First-principles data

Calculations on neutral v_Sn in Cu1 Sb1 Sn1 (space group P3m1, No. 156) (calculated in a cell of 27 atoms) with r2SCAN meta-GGA yield a mean outward relaxation of the nearest neighbours around the defect of 0.004 Å and a maximum displacement of a host atom from its unrelaxed position of 0.176 Å. With r2SCAN meta-GGA, we obtain for Pt2Te3 (space group R-3m) a unit cell dimension a of 4.024 Å and a lattice parameter c of 53.03 Å. When it is measured, a = 4.003, c = 50.89 Å (rhombohedral, hexagonal axes). With HSE06 hybrid DFT, we obtain for the (101) surface of Ga1 Ni1 Zr4 (space group P4/mcc, No. 124) (6.1 Å slab) a vacuum work function of 3.6 eV. With GGA-PBEsol, we obtain for Cr2 In4 S1 Se7 (space group Cm, No. 8) a mean bond length at the Se site for 4-fold coordination of 2.654 Å and a mean bond length at the S site for 4-fold coordination of 2.524 Å. With HSE06 hybrid DFT, we obtain for the (110) surface of PdNiCu (space group I4mm) (5.6 Å film) a calculated band gap Eg of 0.0 eV. With HSE06 hybrid DFT, we obtain for the (001) surface of Al1 P3 Si1 (space group Pnma, No. 62) (6.1 Å slab) an electron affinity of 3.7 eV. Calculations on Cd1 Pb1 Sn2 Te4 (space group Imma, No. 74) with DFT-LDA (remark: doubtful: it includes the strain energy of another functional's geometry) yield an enthalpy of formation of -0.3 eV atom⁻¹. Calculations on the (100) surface of Al2 Ga1 In3 N6 (space group C2, No. 5) (14.9 Å slab) with PET-OMat-S+D3(BJ) (machine-learned potential) yield a specific surface energy of 2.0 J/m2. Calculations on the (100) surface of CdSe (space group Pmmn) (4.3 Å film) with GGA-PBEsol yield an electron affinity of 3.9 eV. Experiment gives CdSe (hexagonal, P63mc) an electron affinity of 4.95 eV. With TM, we obtain for a sheet of Sn5Ge3O8 (space group Pmm2) (1 layer) (remark: doubtful) an electron affinity of 3.5 eV. With r2SCAN meta-GGA, we obtain for Ge4 Nb2 Si2 Ta1 (space group P1, No. 1) a cell volume per atom of 16 A^3/atom. Calculations on a (110) slab of O4 Ti1 Zr1 (approximately 7 Å in thickness, {100}-oriented with respect to the parent tetragonal axes) with GGA-PBEsol yield a calculated lowest direct bandgap of 2.656 eV. With HSE06 hybrid DFT, we obtain for the (010) surface of Cl1 H1 Ni1 O1 (space group R3m, No. 160) (8.1 Å slab) (remark: doubtful: the result may have an error that comes from the set-up or the analysis) a highest spin moment of any atom of 1.711 μ_B. With HSEsol, we obtain for the (112̄0) surface of Co6 Ni1 Pd1 (space group P3m1, No. 156) (5.0 Å slab) a calculated band gap Eg of 0.0 eV. With DFT-LDA, we obtain for Sb substituting for Ge in Ti4AlGeC2 (space group P-6m2) (1 in 4) a density of states within about 0.4 eV of the Fermi energy of 0.413 states/eV per atom. Calculations on Sb_Cd (site 1 of 2) in Cd2 S7 Zn5 (space group Cm, No. 8) (site fraction 1/4) with HSE06 hybrid DFT (remark: doubtful) yield a calculated largest energy gap near the Fermi level of 1.199 eV. With GGA-PBEsol, we obtain for Ca1 Se1 Te1 Y1 (space group R3m, No. 160) a density of states within about 0.2 eV of the Fermi energy of 0.389 states/eV per atom and a mean Fermi speed of 5.850 10⁵ m/s. With GGA-PBEsol, we obtain for the (112̄0) surface of Al2 Cu3 Pt2 (space group R3m, No. 160) (6.9 Å slab) a specific surface energy of 1.7 J/m2. With PET-MAD-S 1.6 (machine-learned potential), we obtain for Au4 Ca1 P2 (space group P4₂/mnm, No. 136) an elastic tensor component C44 of 13.51 GPa, a Γ-point frequency of the computational cell's topmost phonon branch of 317.0 cm-1, a Poisson's ratio νH in the Hill approximation of 0.415, a vL (polycrystal) of 3.200 km/s, an isotropic aggregate VS of 1.220 km/s and a Debye temperature ΘD from the average sound velocity of 154.6 K. Calculations on Cl_C in C1 Mg2 (space group Fm3̄m, No. 225) (site fraction 1/16) with r2SCAN meta-GGA (remark: doubtful) yield a ΔE_sub of 1.9 eV. Calculations on Cs2 Se4 Sn1 Zn1 (space group I4̄2m, No. 121) with r2SCAN meta-GGA yield a harmonic average of the effective mass of holes over crystal directions of 0.690 m₀, a polycrystalline shear modulus in the Voigt-Reuss-Hill approximation of 12.18 GPa, an aggregate Young's modulus Y (VRH) of 30.80 GPa, an elastic tensor component C11 of 36.51 GPa, an elastic tensor component C12 of 11.02 GPa and an elastic tensor component C13 of 7.20 GPa. Calculations on Zn_Ga (next to 4 As) in Al1 As1 Ga1 Sb1 (space group R3m, No. 160) (site fraction 1/8) with r2SCAN meta-GGA yield a ΔE_sub of 0.4 eV. With GGA-PBEsol, we obtain for SrHN (space group I4mm) (remark: without LO-TO splitting) a top zone-centre optical mode of 3244 cm-1. Calculations on a free-standing 2D crystal of Br1 F6 Hg1 P1 (space group P1, No. 1) (1-layer slab) with rVV10 (remark: doubtful) yield an E_vac − E_VBM of 9.9 eV.